Formula; Space group; Theory; DOS within ~0.2 eV of EF [states/eV per atom]
B20 PdGa; -; TM; 0.273
orthorhombic Al2 As1 Bi4 Ga3; Imm2; DFT-HSE06; 0.018